At the LDA level, ZrSiC2 [R3m] shows a computed max. energy gap near EF of 1.078 eV and a computed energy gap between occupied and unoccupied states of 1.078 eV. At the rigid-ion Morse (force field) level, MgZn5O6 [C2, no. 5] shows an isotropic shear modulus μ (Hill approximation) of 36.55 GPa and a Young's modulus (Voigt–Reuss–Hill average) of 101.2 GPa. According to PBE, the (110) surface of chalcopyrite ZnGeP2 [I-42d] (7.8 Å film) has an ionization potential of 5.3 eV. According to revPBE, the (010) h-TiAl2 surface (6.1 Å thick film) (remark: doubtful: it includes the strain energy of another functional's geometry) has a γ_surf of 1.6 J m⁻². According to LAK, the (010) surface of marcasite-type FeP2 [Pnnm] (8.4 Å film) (remark: doubtful: it includes the strain energy of another functional's geometry) has a γ_surf of 1.5 J m⁻². According to LDA, Bi substituting for W in NbWSe4 [P-6m2, no. 187] (1 of 4 replaced) has a DOS within ~0.4 eV of EF of 0.550 states/eV per atom. At the WC level, the (10-10) 4H-SiC surface (H-terminated 5.4 Å slab) shows a CBM depth below vacuum of 2.0 eV. At the r2SCAN+rVV10 level, Ir4AlGa3 [Im-3m] shows a V/N of 14 Å3/atom. At the PET-OMat-S (machine-learned potential) level, TaSi3C4 [P3m1, no. 156] shows a V/N of 11 Å3/atom. At the r2SCAN+rVV10 level, altaite (PbTe) shows a polycrystalline longitudinal sound velocity of 3.160 km s⁻¹, a vt (polycrystal) of 1.831 km s⁻¹ and an elastic Debye temperature θD of 186.4 K. Experiment gives it a longitudinal speed of sound of 2910 m/s (rock-salt, ultrasonic), a transverse speed of sound of 1610 m/s (300 K, ultrasonic pulse-echo) and a Debye temperature of 125 K (cubic, single crystal). According to PBE, SnPtS2Se2 [C2/m, no. 12] (remark: doubtful: the gap is so narrow that the bands may be inverted) has a hole effective mass mh* harmonically averaged over directions of 0.360 m0. At the r2SCAN level, the (11-20) ordered Ga0.5Al0.5As surface [P3m1, no. 156] (12.0 Å thick film) shows a γ_surf of 0.7 J m⁻². At the r2SCAN level, YF3 [Pm-3m, no. 221] shows an a of 4.350 Å, a theoretical density of 2.944 g cm⁻³, a mean nearest-neighbour (NN) spacing of 2.175 Å and a mean bond length at the Y site for 6-fold coordination of 2.175 Å. Measurements on YF3 (orthorhombic YF3 type, Pnma) find a density of 5.069 g/cm³ (X-ray density, X-ray diffraction). At the RPBE level, PtCoO2 delafossite (with -2.25% equibiaxial strain parallel to (0001) in the ordered crystal's frame) shows a DOS within ~0.4 eV of EF of 0.279 states/eV per atom. At the r2SCAN level, Li2AuCd [Fm-3m, no. 225] shows a DOS within ~0.4 eV of EF of 0.281 states/eV per atom. At the PBEsol level, Cd substituting for Ga in Ti2GaAs3 [P-6m2, no. 187] (1 of 4 replaced) (remark: doubtful: it includes the strain energy of another functional's geometry) shows an energy of substitution of -0.4 eV.